- antiparallel-stacked GaTe bilayer (GaSe structure) in AbbA/BaaB stacking, stacking listed bottom to top, anions in uppercase: rev-vdW-DF2 (remark: not checked against measurements; sensitive to the choice of valence shells) interlayer spacing between the facing atomic planes 3.465 Å
- a bilayer of GaSe-type GaInTe2 (Te-In-Ga-Te from the bottom) on GaSe-type GaInTe2 (Te-Ga-In-Te from the bottom) in AbbA BaaB stacking, sites lettered from the bottom, anions in capitals: optB86b-vdW (remark: not checked against measurements; sensitive to the choice of valence shells) interlayer spacing between the facing atomic planes 3.327 Å
- a bilayer of α-In2Se3-type In2S3 (fourfold side down) on α-In2Se3-type In2S3 (fourfold side up) in AcBbA BcCaB stacking, under a vertical pressure of 4 GPa, sites lettered from the bottom, anions in capitals: r²SCAN+rVV10 (remark: not checked against measurements; a layer's own planes slip at some shifts, so it may keep its form only by symmetry) interlayer spacing between the facing atomic planes 2.597 Å, electrostatic potential step (vacuum above minus below) 36.1 mV, interlayer shear mode of rigid layers 25.7 cm-1, interlayer breathing mode of rigid layers 44.4 cm-1, mean electrostatic potential at the upper layer's atoms minus the lower's 37.6 mV, electron transfer from the lower layer to the upper -0.11 ×10¹² cm⁻²
- a bilayer of HfSSe (S-Hf-Se from the bottom) on SnS2 in AbC AcB stacking, sites lettered from the bottom, anions in capitals, strained to a common lattice: LDA (remark: not checked against measurements) interlayer spacing between the facing atomic planes 2.915 Å, electrostatic potential step (vacuum above minus below) 29.0 mV, interlayer shear mode of rigid layers 13.0 cm-1, interlayer breathing mode of rigid layers 31.0 cm-1
- monolayer PtS2 on a polar monolayer of CuBiP2S6, √3×√3 on 1×1 cells, rotated by 30°, the polar layer strained to fit, the polar layer's dipole away from PtS2, which lies on its side without the Cu: rev-vdW-DF2 (remark: not checked against measurements) interlayer spacing between the facing atomic planes 2.990 Å, electrostatic potential step (vacuum above minus below) -0.479 V
- an antiparallel bilayer of GaSe-type AlS on PtS2 in AbC AccA stacking, sites lettered from the bottom, anions in capitals, strained to a common lattice: LDA (remark: not checked against measurements) interlayer spacing between the facing atomic planes 2.857 Å, electrostatic potential step (vacuum above minus below) 300.4 mV, interlayer shear mode of rigid layers 24.0 cm-1, interlayer breathing mode of rigid layers 35.2 cm-1
- monolayer AlSe (GaSe type) on monolayer HfSe2, antiparallel-stacked, AbC AccA, bottom-up stacking notation, uppercase anions, strained into a commensurate 1×1 cell: LDA (remark: not checked against measurements) interlayer spacing between the facing atomic planes 3.013 Å, electrostatic potential step (vacuum above minus below) 123.3 mV, interlayer shear mode of rigid layers 16.0 cm-1, interlayer breathing mode of rigid layers 31.5 cm-1
- vertically stacked bilayer of HfSSe over HfS2 (HfSSe ordered Se-Hf-S from below) in AbC AbC stacking, bottom-up stacking notation, uppercase anions, strained into a commensurate 1×1 cell: r²SCAN+rVV10 (remark: not checked against measurements) interlayer spacing between the facing atomic planes 3.080 Å, electrostatic potential step (vacuum above minus below) 22.5 mV, interlayer shear mode of rigid layers 15.8 cm-1, interlayer breathing mode of rigid layers 30.1 cm-1, electron transfer from the lower layer to the upper 0.06 ×10¹² cm⁻²
- bilayer of GaSe-type GaInS2 (S-Ga-In-S from the bottom) on SnS2 in AbC AbbA stacking, bottom-up stacking notation, uppercase anions, strained into a commensurate 1×1 cell: rev-vdW-DF2 (remark: not checked against measurements) interlayer spacing between the facing atomic planes 2.963 Å, electrostatic potential step (vacuum above minus below) -293.0 mV, interlayer shear mode of rigid layers 18.8 cm-1, interlayer breathing mode of rigid layers 29.6 cm-1
- a parallel bilayer of GaSe in AbbA BccB stacking, under a vertical pressure of 1 GPa, sites lettered from the bottom, anions in capitals: r²SCAN+rVV10 (remark: not checked against measurements) interlayer spacing between the facing atomic planes 3.130 Å, electrostatic potential step (vacuum above minus below) -25.9 mV, interlayer shear mode of rigid layers 16.3 cm-1, interlayer breathing mode of rigid layers 31.0 cm-1, mean electrostatic potential at the upper layer's atoms minus the lower's -26.9 mV, electron transfer from the lower layer to the upper 1.01 ×10¹² cm⁻²
- bilayer of PtSSe (S-Pt-Se from the bottom) in AbC BcA stacking, stacking listed bottom to top, anions in uppercase: r²SCAN+rVV10 interlayer spacing between the facing atomic planes 3.101 Å, interlayer shear mode of rigid layers 13.4 cm-1, interlayer breathing mode of rigid layers 27.6 cm-1
- Janus WSSe homobilayer with atomic sequence Se-W-S-S-W-Se and stacking sequence AbA BcB from bottom to top, layers pressed together at 4 GPa, registry given from bottom to top, anions as capital letters: LDA (remark: not checked against measurements) interlayer spacing between the facing atomic planes 2.598 Å, electrostatic potential step (vacuum above minus below) -153.7 mV, interlayer shear mode of rigid layers 27.6 cm-1, interlayer breathing mode of rigid layers 46.3 cm-1, splitting of the top two valence bands at K 172 meV, mean electrostatic potential at the upper layer's atoms minus the lower's -152.4 mV